Computed values

Calculations on ScSi2 (Cmcm) with r2SCAN (remark: without LO-TO splitting) yield a highest zone-center phonon frequency of 454 cm⁻¹.
Calculations on B27 titanium monosilicide with PBEsol (remark: without LO-TO splitting) yield a highest zone-center phonon frequency of 465 cm⁻¹.
Calculations on MnAl12 (Im-3) with r2SCAN (remark: without LO-TO splitting) yield a highest zone-center phonon frequency of 387 cm⁻¹.
Calculations on strontium metavanadate (No. 12) with MACE-MPA-0 (machine-learned potential) (remark: without LO-TO splitting) yield a highest zone-center phonon frequency of 972 cm⁻¹.
Calculations on Zr$_{2}$GeSiO$_{8}$ (No. 12) with PBEsol (remark: without LO-TO splitting) yield a highest zone-center phonon frequency of 807 cm⁻¹.
With HSE06, we obtain for SrMgScPt$_{2}$ (No. 119) (remark: without LO-TO splitting) a highest zone-center phonon frequency of 298 cm⁻¹.
Calculations on CaCo$_{2}$SiSb (No. 107) (under biaxial strain of -2.4% in the (001) plane) with HSE06 (remark: without LO-TO splitting) yield a highest zone-center phonon frequency of 414 cm⁻¹.
With HSE06, we obtain for CsAgTe (No. 129) (remark: without LO-TO splitting) a highest zone-center phonon frequency of 101 cm⁻¹.
With HSE06, we obtain for InAl3Sb2P2 (P3m1) (remark: without LO-TO splitting) a highest zone-center phonon frequency of 441 cm⁻¹.
With LDA, we obtain for CdGaSbTe (R3m) (+2.25% biaxial strain in the (0001) plane) (remark: without LO-TO splitting) a highest zone-center phonon frequency of 198 cm⁻¹.
Calculations on Pb$_{3}$SnS$_{4}$ (No. 166) (under biaxial strain of -1.2% in the (0001) plane) with PBEsol (remark: without LO-TO splitting) yield a highest zone-center phonon frequency of 237 cm⁻¹.
With r2SCAN, we obtain for LuVN2 (P63/mmc) (remark: without LO-TO splitting) a highest zone-center phonon frequency of 712 cm⁻¹.
Calculations on Sn$_{4}$AsI$_{5}$ (No. 12) with r2SCAN (remark: without LO-TO splitting) yield a highest zone-center phonon frequency of 148 cm⁻¹.
With PBEsol, we obtain for Ba2RuAlO6 (Fm-3m) (+3% shear strain between [110] and [001]) (remark: not the ground state; without LO-TO splitting) a highest zone-center phonon frequency of 722 cm⁻¹.
Calculations on InSbSe$_{3}$ (No. 36) (uniaxial strain ε = -1.5% along [100]) with rVV10 (remark: without LO-TO splitting) yield a highest zone-center phonon frequency of 207 cm⁻¹.
With PET-OMAD-S (machine-learned potential), we obtain for Y$_{2}$IrSi$_{2}$ (No. 127) (remark: without LO-TO splitting) a highest zone-center phonon frequency of 402 cm⁻¹.